PBEsol gives a (100)-oriented TiVO4 surface (P-42_1m) (9.1 Å film) a mean distance to the closest neighbouring atom of 1.826 angstrom, a vertical distance between the film's topmost and bottommost nuclei of 8.790 angstrom and a shortest interatomic contact of 1.742 angstrom.
PBE gives a thin (0001)-oriented layer of VSi2 (about 8 Å thick, with Ta for the outermost V) (remark: doubtful) a mean distance to the closest neighbouring atom of 2.520 angstrom, a geometric thickness (center to center of the outermost atoms) of 6.551 angstrom and a nearest-neighbour distance from a substitution site to the rest of the slab of 2.544 angstrom.
PBEsol gives the (11-20) surface of MgSiN2 (P3m1) (7.7 Å film) a mean distance to the closest neighbouring atom of 1.770 angstrom, a vertical distance between the film's topmost and bottommost nuclei of 6.776 angstrom and a shortest interatomic contact of 1.629 angstrom.
PBEsol gives the (001) surface of LaNbO4 (I41/a) (11.5 Å film) a mean distance to the closest neighbouring atom of 1.953 angstrom, a vertical distance between the film's topmost and bottommost nuclei of 10.37 angstrom and a shortest interatomic contact of 1.822 angstrom.
r2SCAN gives a (100)-oriented IrNiGaBi surface (Pmn2_1) (3.9 Å film) a mean distance to the closest neighbouring atom of 2.418 angstrom, a vertical distance between the film's topmost and bottommost nuclei of 3.207 angstrom and a shortest interatomic contact of 2.323 angstrom.
PBE+D3(BJ) gives a nanosheet of CuSnO2 (P4mm) (3 layers) a mean distance to the closest neighbouring atom of 2.028 angstrom, a geometric thickness (center to center of the outermost atoms) of 9.982 angstrom and an avg. interlayer spacing of 4.225 angstrom.
PBE gives a (100)-oriented Sr2HfTiO6 surface (I4/m) (5.7 Å film) a mean distance to the closest neighbouring atom of 2.021 angstrom, a vertical distance between the film's topmost and bottommost nuclei of 4.777 angstrom and a shortest interatomic contact of 1.772 angstrom.
PBE gives a (11-20)-oriented PdAu surface (R-3m) (4.3 Å film) a mean distance to the closest neighbouring atom of 2.766 angstrom, a vertical distance between the film's topmost and bottommost nuclei of 2.831 angstrom and a shortest interatomic contact of 2.657 angstrom.
PBEsol predicts that a (110)-oriented MgLiSn surface (F-43m) (6.7 Å film) has a mean distance to the closest neighbouring atom of 2.724 angstrom, a vertical distance between the film's topmost and bottommost nuclei of 6.276 angstrom and a shortest interatomic contact of 2.599 angstrom.
PBE predicts that a sheet of TiW2SSe5 has a mean distance to the closest neighbouring atom of 2.498 angstrom, a geometric thickness (center to center of the outermost atoms) of 3.457 angstrom, a lattice parameter along the a axis of 3.343 angstrom, a lattice parameter b of 17.43 angstrom, a mean nearest-neighbour (NN) distance of titanium for a coordination number of 6 of 2.527 angstrom and a mean nearest-neighbour (NN) distance of tungsten for a coordination number of 6 of 2.547 angstrom.
PBEsol predicts that a (100)-oriented HfTiSi2 surface (Pmn2_1) (7.4 Å film) has a mean distance to the closest neighbouring atom of 2.483 angstrom, a vertical distance between the film's topmost and bottommost nuclei of 5.719 angstrom and a shortest interatomic contact of 2.378 angstrom.
PBEsol gives the (110) surface of TiAu2 (I4/mmm) (9.7 Å film) a mean distance to the closest neighbouring atom of 2.745 angstrom, a vertical distance between the film's topmost and bottommost nuclei of 7.240 angstrom and a shortest interatomic contact of 2.728 angstrom.
PBE predicts that a (11-20)-oriented Nb2WCN2 surface (P3m1) (7.4 Å film) has a mean distance to the closest neighbouring atom of 2.126 angstrom, a vertical distance between the film's topmost and bottommost nuclei of 5.827 angstrom and a shortest interatomic contact of 2.018 angstrom.
PBE predicts that the (10-10) surface of NiPd (P-3m1) (4.7 Å film) has a mean distance to the closest neighbouring atom of 2.481 angstrom, a vertical distance between the film's topmost and bottommost nuclei of 3.220 angstrom and a shortest interatomic contact of 2.407 angstrom.
PBE gives the (11-20) surface of CdMgTe2 (P3m1) (7.0 Å film) a mean distance to the closest neighbouring atom of 2.782 angstrom, a vertical distance between the film's topmost and bottommost nuclei of 5.058 angstrom and a shortest interatomic contact of 2.743 angstrom.
PBEsol predicts that a (0001)-oriented A-type La2O3 surface (18.1 Å film) has a mean distance to the closest neighbouring atom of 2.413 angstrom, a vertical distance between the film's topmost and bottommost nuclei of 16.24 angstrom and a shortest interatomic contact of 2.333 angstrom.
PBEsol predicts that a (001)-oriented MoSi2-type Au2Al surface (I4/mmm) (13.1 Å film) has a mean distance to the closest neighbouring atom of 2.716 angstrom, a vertical distance between the film's topmost and bottommost nuclei of 11.49 angstrom and a shortest interatomic contact of 2.675 angstrom.
PBEsol predicts that a (11-20)-oriented BAlAsSb surface (P3m1) (5.6 Å film) has a mean distance to the closest neighbouring atom of 2.172 angstrom, a vertical distance between the film's topmost and bottommost nuclei of 4.709 angstrom and a shortest interatomic contact of 1.720 angstrom.
PBEsol gives a (010)-oriented GaAlAs2 surface (Cm) (6.0 Å film) a mean distance to the closest neighbouring atom of 2.453 angstrom, a vertical distance between the film's topmost and bottommost nuclei of 4.516 angstrom and a shortest interatomic contact of 2.436 angstrom.
r2SCAN predicts that the (110) surface of Cd3Se2Te (Cmc21) (8.7 Å film) has a mean distance to the closest neighbouring atom of 2.631 angstrom, a vertical distance between the film's topmost and bottommost nuclei of 7.937 angstrom and a shortest interatomic contact of 2.553 angstrom.
PBEsol gives a (010)-oriented RhCuAl2 surface (C2/m) (8.6 Å film) a mean distance to the closest neighbouring atom of 2.503 angstrom, a vertical distance between the film's topmost and bottommost nuclei of 7.136 angstrom and a shortest interatomic contact of 2.429 angstrom.
PBE gives the (001) surface of IrPt4 (I4/m) (7.9 Å film) a mean distance to the closest neighbouring atom of 2.711 angstrom, a vertical distance between the film's topmost and bottommost nuclei of 5.830 angstrom and a shortest interatomic contact of 2.683 angstrom.
PBEsol gives a (11-20)-oriented InAlPSb surface (P3m1) (6.4 Å film) a mean distance to the closest neighbouring atom of 2.463 angstrom, a vertical distance between the film's topmost and bottommost nuclei of 4.897 angstrom and a shortest interatomic contact of 2.312 angstrom.
PBE gives the (001) surface of FeSi-type OsSi (P213) (9.6 Å film) a mean distance to the closest neighbouring atom of 2.382 angstrom, a vertical distance between the film's topmost and bottommost nuclei of 8.314 angstrom and a shortest interatomic contact of 2.302 angstrom.
PBE predicts that a (010)-oriented TaW2CN2 surface (Amm2) (8.8 Å film) has a mean distance to the closest neighbouring atom of 2.136 angstrom, a vertical distance between the film's topmost and bottommost nuclei of 7.094 angstrom and a shortest interatomic contact of 2.043 angstrom.
PBE gives the (001) surface of Ni3Al4 (C2/m) (9.1 Å film) a mean distance to the closest neighbouring atom of 2.398 angstrom, a vertical distance between the film's topmost and bottommost nuclei of 7.492 angstrom and a shortest interatomic contact of 2.360 angstrom.
PBE gives a (010)-oriented ZrGeSi surface (Fdd2) (4.6 Å film) a mean distance to the closest neighbouring atom of 2.563 angstrom, a vertical distance between the film's topmost and bottommost nuclei of 2.652 angstrom and a shortest interatomic contact of 2.524 angstrom.
PBE predicts that a (001)-oriented B20 MnGe surface (7.1 Å film) has a mean distance to the closest neighbouring atom of 2.453 angstrom, a vertical distance between the film's topmost and bottommost nuclei of 5.761 angstrom and a shortest interatomic contact of 2.420 angstrom.
r2SCAN predicts that a (10-10)-oriented hcp Hf surface (16.4 Å film) has a mean distance to the closest neighbouring atom of 3.104 angstrom, a vertical distance between the film's topmost and bottommost nuclei of 14.55 angstrom and a shortest interatomic contact of 3.086 angstrom.
PBE gives a (001)-oriented Y2HfO5 surface (Cmcm) (16.3 Å film) a mean distance to the closest neighbouring atom of 2.105 angstrom, a vertical distance between the film's topmost and bottommost nuclei of 14.42 angstrom and a shortest interatomic contact of 1.967 angstrom.
PBE gives the (001) surface of NiCu4 (C2/m) (10.9 Å film) a mean distance to the closest neighbouring atom of 2.493 angstrom, a vertical distance between the film's topmost and bottommost nuclei of 9.553 angstrom and a shortest interatomic contact of 2.457 angstrom.
PBEsol predicts that a (010)-oriented WSiGe surface (Pmmn) (16.0 Å film) has a mean distance to the closest neighbouring atom of 2.606 angstrom, a vertical distance between the film's topmost and bottommost nuclei of 14.95 angstrom and a shortest interatomic contact of 2.503 angstrom.